First-principles data

Q: What does PBE give for Ga2Al2P3As (Amm2) (+1.2% uniaxial strain along [010])?
A: The lowest zone-center optical phonon frequency (negative if imaginary) is 78.99 cm^-1, the mean high-frequency relative permittivity is 9.927 and the static refractive index n(0) averaged over directions is 3.151.

Task: estimate the PET-OMAD-S (machine-learned potential) result for SnGe3C4 (C2/m).
Answer: volume 13.2 Å^3/atom

Q: What does rev-vdW-DF2 give for AlB2Sb3 (Fmm2) (remark: doubtful)?
A: The lattice constant b is 7.441 Å.

Task: estimate the r2SCAN result for ordered In0.5Ga0.5Se0.25Te0.75 (Pmm2).
Answer: volume 26.7 Å^3/atom

Q: What does PET-MAD-S 1.6 (machine-learned potential) give for HfN4NbTi2 (P4mm)?
A: The bulk modulus K is 234 GPa.

Task: estimate the PBE result for ordered TiVW0.5Mo0.5 (C2/m) (remark: without LO-TO splitting).
Answer: top zone-centre optical mode 369 cm^-1

Q: What does Stillinger-Weber (force field) give for Zn5STe4 (R3m)?
A: The volume is 26.5 Å^3/atom.

Experiment gives unstrained MoN (Bh (WC type), P-6m2) a = 2.86, c = 2.8 Å. Experiment gives unstrained MoN (phase not stated) a density of 9180 kg/m³.
Task: estimate the r2SCAN result for WC-type MoN (P-6m2) (+0.8% biaxial strain in the (0001) plane).
Answer: unit-cell parameter a 2.885 Å, c 2.827 Å, ρ_calc 8.965 g/cm³, mean NN distance 2.184 Å, shortest N–neighbor distance in the first coordination shell 2.184 Å and distance from N to its farthest first-shell neighbor 2.184 Å

Task: estimate the SevenNet-l3i5 (machine-learned potential) result for KNb2O6Sc (P4/mmm).
Answer: volume 13.2 Å^3/atom

Task: estimate the PET-MAD-S 1.6 (machine-learned potential) result for ordered W0.6Mo0.4Si2 (Fmmm).
Answer: enthalpy of formation -0.37 eV per atom

Measurements on unstrained CaP2Zn2 (CaAl2Si2 type, P-3m1) find a = 4.038, c = 6.836 Å (X-ray diffraction).
Task: estimate the PBEsol result for CaP2Zn2 (P-3m1) (biaxially strained by +2% in the (0001) plane).
Answer: unit-cell parameter a 4.066 Å, c 6.657 Å, ρ_calc 4.055 g/cm³, mean NN distance 2.541 Å, shortest Ca–neighbor distance in the first coordination shell 2.922 Å and distance from Ca to its farthest first-shell neighbor 2.922 Å

In experiments on CuGaS2 (chalcopyrite, I-42d), the hole mass is 0.69 m_e.
Task: estimate the MS2 result for CuGaS2 (P63/mmc).
Answer: orientationally averaged effective hole mass (harmonic average) 0.636 m₀

Q: What does PBEsol give for ordered Ga0.2Al0.8Sb (Imm2)?
A: The distance from Ga to its farthest first-shell neighbor is 2.657 Å.

Task: estimate the PET-OMat-S (machine-learned potential) result for ordered Sc0.5Ga0.5N (P3m1).
Answer: enthalpy of formation -1.05 eV per atom

Task: estimate the PBEsol result for AgAlCu2 (F-43m).
Answer: volume 13.6 Å^3/atom

Task: estimate the PBEsol result for AlN3Sc2 (Imm2).
Answer: volume 12.9 Å^3/atom